Computed values

According to r²SCAN, a Ga atom (with a share of the trapped electrons; neighbours O at 1.86, 1.89 and 1.96 Å; nearest metal Ga at 2.49 Å; 1.52 Å from the defect) at an O vacancy (charge 0; the missing O was bonded to 3 Ga; nearest metals Ga at 1.5 Å, Ga at 1.7 Å, Ga at 2.4 Å, Ga at 3.1 Å and Ga at 3.4 Å) in amorphous Ga-Zn-O with Ga:Zn = 5:1 (remark: such values missed their lab check; a learned potential made the glass) has a nuclear quadrupole coupling constant C_Q of ⁷¹Ga of 11.1 MHz and an electric field gradient asymmetry parameter of 0.25.
At the HSE06 on r²SCAN geometries level, a Ga atom (bonded to 4 O; 3.58 Å from the defect) at an O vacancy (charge +2; the missing O was bonded to 1 In and 2 Ga; nearest metals Ga at 1.8 Å, In at 2.1 Å, Ga at 2.6 Å, Ga at 3.2 Å and In at 3.3 Å) in amorphous In-Ga-O with In:Ga = 1:2 (remark: such values missed their lab check; a learned potential made the glass; includes a lasting rearrangement of the glass) shows a nuclear quadrupole coupling constant C_Q of ⁷¹Ga of 17.7 MHz.
At the r²SCAN level, a Ga atom (bonded to 4 O; 3.68 Å from the defect) at interstitial H (charge +1; as a hydroxyl; nearest metals In at 2.5 Å, In at 2.7 Å, Ga at 2.7 Å, In at 2.7 Å and In at 2.9 Å) in amorphous In-Ga-O with In:Ga = 2:1 (remark: such values missed their lab check; a learned potential made the glass) shows a nuclear quadrupole coupling constant C_Q of ⁷¹Ga of 23.9 MHz and an electric field gradient asymmetry parameter of 0.57.
At the HSE06 on r²SCAN geometries level, a Ga atom (bonded to 4 O; 3.84 Å from the defect) at an O vacancy (charge +2; the missing O was bonded to 1 In and 2 Ga; nearest metals Ga at 2.1 Å, Ga at 2.4 Å, In at 2.5 Å, Ga at 3.6 Å and Ga at 3.6 Å) in amorphous In-Ga-O with In:Ga = 1:5 (remark: such values missed their lab check; a learned potential made the glass; includes a lasting rearrangement of the glass; the sign means little, as η is near 1) shows a nuclear quadrupole coupling constant C_Q of ⁷¹Ga of -16.0 MHz.
According to HSE06 on r²SCAN geometries, a Ga atom (bonded to 5 O; 3.69 Å from the defect) at interstitial H (charge +1; as a hydroxyl; nearest metals Zn at 2.5 Å, Ga at 2.6 Å, In at 2.6 Å, In at 2.7 Å and In at 2.7 Å) in amorphous In-Ga-Zn-O (In:Ga:Zn = 2:3:1) (remark: such values missed their lab check; a learned potential made the glass) has a nuclear quadrupole coupling constant C_Q of ⁷¹Ga of -14.5 MHz.
At the r²SCAN level, a Ga atom (bonded to 4 O; 2.91 Å from the defect) at interstitial H (charge -1; as H on metal; nearest metals Zn at 1.6 Å, Ga at 1.8 Å, Ga at 2.4 Å, Ga at 2.8 Å and Ga at 2.9 Å) in amorphous In-Ga-Zn oxide (In:Ga:Zn = 1:4:1) (remark: such values missed their lab check; a learned potential made the glass; usually not the lowest form at this charge; includes a lasting rearrangement of the glass) shows a nuclear quadrupole coupling constant C_Q of ⁷¹Ga of -13.3 MHz and an electric field gradient asymmetry parameter of 0.76.
According to HSE06 on r²SCAN geometries, a Ga atom (bonded to 5 O; 3.51 Å from the defect) at an O vacancy holding two H (charge +2; as one H on metal and a hydroxyl; the missing O was bonded to 2 Ga and 1 Zn; nearest metals Ga at 1.7 Å, Zn at 2.0 Å, Ga at 2.5 Å, Zn at 2.9 Å and Ga at 3.1 Å) in amorphous Ga-Zn-O with Ga:Zn = 2:1 (remark: such values missed their lab check; a learned potential made the glass; includes a lasting rearrangement of the glass) has a nuclear quadrupole coupling constant C_Q of ⁷¹Ga of -14.1 MHz.
According to r²SCAN, a Ga atom (bonded to 4 O; 3.78 Å from the defect) at an O vacancy holding one H (charge +1; as H on metal; the missing O was bonded to 2 Ga and 1 Zn; nearest metals Ga at 1.8 Å, Zn at 2.1 Å, Ga at 2.8 Å, Zn at 2.9 Å and Ga at 3.2 Å) in amorphous Ga-Zn-O with Ga:Zn = 1:1 (remark: such values missed their lab check; a learned potential made the glass) has a nuclear quadrupole coupling constant C_Q of ⁷¹Ga of -6.1 MHz and an electric field gradient asymmetry parameter of 0.61.